DFT results

According to HSE, a Li substitutional on Si (Li_Si) in alpha-quartz SiO2 (remark: this charge state isn't settled) has a Li–O nearest-neighbour bond length for charge -1 of 1.73 Å, a Δr(Li) from the lattice site, q = -1 of 0.71 Å, a Li–O nearest-neighbour bond length for charge -2 of 1.78 Å, a Δr(Li) from the lattice site, q = -2 of 0.43 Å, a Li–O nearest-neighbour bond length for charge -3 of 1.87 Å and a Δr(Li) from the lattice site, q = -3 of 0.22 Å.